We ran r2SCAN on nitrogen at the (20-21)[1-210] symmetric tilt grain boundary in hcp ruthenium (solute coverage of one atom per 0.72 nm²) (remark: this method missed its lab check) and found that its segregation energy from an interstitial site in bulk Ru (negative if bound) (most stable site) is -1.26 eV.